First-principles data

PrRbB<sub>12</sub> (Fm-3m, cubic)
functional: DFT-r2SCAN
remark: 4f moments left out
total magnetic moment per atom: 0.0 μB/atom

Hf6Pb2Si (P-62m)
functional: DFT-r2SCAN
total magnetic moment per atom: 0.0 μB/atom

magnesium tin nitride (R-3m, rhombohedral)
functional: r²SCAN+rVV10
total magnetic moment per atom: 0.0 μB/atom

ordered Ga<sub>1.5</sub>Al<sub>0.5</sub>O<sub>3</sub> (P-1, triclinic)
functional: r²SCAN+rVV10
total magnetic moment per atom: 0.0 μB/atom

CrBiCa<sub>2</sub>O<sub>6</sub> (P2<sub>1</sub>/c, monoclinic)
functional: r²SCAN+rVV10
total magnetic moment per atom: 0.0 μB/atom

Sc<sub>2</sub>AsTe (R-3m, rhombohedral)
functional: DFT-r2SCAN
total magnetic moment per atom: 0.0 μB/atom

CoAs (P63/mmc)
functional: r²SCAN+rVV10
remark: the magnetic order is undecided
total magnetic moment per atom: 0.0 μB/atom

GaNiY (Pnma, orthorhombic)
functional: r²SCAN+rVV10
total magnetic moment per atom: 0.0 μB/atom

InCd<sub>2</sub>LiS<sub>4</sub> (Cm, monoclinic)
functional: DFT-r2SCAN
total magnetic moment per atom: 0.0 μB/atom

PbZn11Mo12O48 (C2)
functional: r²SCANh
total magnetic moment per atom: 0.0 μB/atom

Y7SbS5 (Cmcm)
functional: r²SCAN+rVV10
total magnetic moment per atom: 0.0 μB/atom

LuTaO4 (P2/c)
functional: DFT-HSE06
total magnetic moment per atom: 0.0 μB/atom